N on O's site in a stack of amorphous HfO2 between Ru(0001) electrodes, 9.3 Å from the electrode's outer plane at interface 1, in the amorphous HfO2, at a site bonded to 3 Hf, 10.5×10¹³ per cm² by r2SCAN (remark: one site in one model) → charge state at the electrode Fermi level -1 e, defect-to-electrode electron transfer (Bader charge analysis) -0.40, qB(N), the net Bader charge -1.67 e, minimum bond length at the N atom (N–Hf bond) 1.97 angstrom
single Ru adatom at a densely packed step edge of Rh(100) by transition-state theory on r2SCAN+rVV10 with PBEsol's prefactor (remark: this method missed its lab check on barriers; the program warned about an electronic state; functionals disagree on its spin; the slab's magnetism may be an artefact) → hopping rate per path along the step edge, at its foot, at 25 °C 0.28 s⁻¹, hopping rate per path along the step edge, at its foot, at 100 °C 130 s⁻¹, hopping rate per path along the step edge, at its foot, at 250 °C 150000 s⁻¹, hopping rate per path along the step edge, at its foot, at 400 °C 7.3e+06 s⁻¹
monoclinic HfZrO₄ (HZO) in Pc, monoclinic, complex of a F dopant on an O site and a H interstitial (F_{O}–Hᵢ), polar orthorhombic phase, Hf and Zr in alternate (001) planes, charge +1, spin 1/2, on the O site with 1 Hf and 2 Zr at a mean 2.11 Å, about C1 symmetry, nucleus: Hf with 7 O at 2.05 to 2.24 Å, 3.4 Å from the atom with the most spin by HSE06 (remark: hardly checked against measurements for such a metal; this charge is never the stable one; the isotropic part lacks core polarization) → A_iso(¹⁷⁷Hf) 26.5 MHz, ¹⁷⁷Hf anisotropic hyperfine parameter b (A∥ = a + 2b) -0.83 MHz
aqueous [Pt(C2H7NO)(H2O)2]²⁺, square planar, singlet, ligand bound by 1 alcohol OH and 1 amine N, protonated at coordinated alcohol O; ligand, in any protonation state: ethanolamine by B3LYP-D4/C-PCM with 12 explicit outer waters → mean coordination bond length ⟨Pt–N(amine)⟩ 2.033 angstrom, mean bond length from Pt to the ligand's alcohol OH 2.045 Å, mean bond length ⟨Pt–Ow⟩ 2.060 angstrom, hydrogen-bond number NHB (donor: solute, acceptor: outer waters) 7, hydrogen-bond number NHB (donor: outer waters, acceptor: solute) 1
elementary step AlCl₃* + RhCl₃* → AlCl₄* + RhCl₂* on Al/Rh-terminated RhAl(110) by harmonic transition-state theory on rev-vdW-DF2 (remark: this method missed its lab check on barriers; close to its periodic image, so may depend on the cell's size; an earlier saddle may be higher; further bonds break past the saddle) → log₁₀(k1/s⁻¹), forward step, per site with θ = 1 for each adsorbed reactant, T = 200 °C 11.9, log₁₀(k1/s⁻¹), forward step, per site with θ = 1 for each adsorbed reactant, T = 300 °C 11.9, log₁₀(k1/s⁻¹), forward step, per site with θ = 1 for each adsorbed reactant, T = 400 °C 11.9, base-10 logarithm of the per-site reverse rate constant in s⁻¹ at 300 °C and unit coverages 8.0
Cl replacing Al at the coincidence heterointerface of Al₃Sc(111) and the Ta-terminated (0001) face of WC-prototype TaN, one solute atom per 0.87 nm², matched at 1:4 surface cells, rotated by 0°, TaN strained by -1.6% and -1.6% by r2SCAN (remark: not checked against measurements; an idealized interface, with no sites tried inside the TaN) → E_seg,min (from a substitutional site in bulk Al₃Sc, negative if bound) -0.42 eV
adsorbed Mo(CH₃)Cl₄ on Mo(111) by RPBE//rev-vdW-DF2 (remark: the same calculation in rev-vdW-DF2 missed its lab check; some starts fell apart, so it may be short-lived) → formation energy relative to Mo(s), CH₄(g), HCl(g) and H₂(g) -3.99 eV
the reaction ScCl3* + AlCl2* → AlCl3* + ScCl2* on Al/Sc-terminated Al3Sc(111) by rev-vdW-DF2 (remark: this method puts whole depositions too far uphill) → reaction energy with each species adsorbed separately 0.88 eV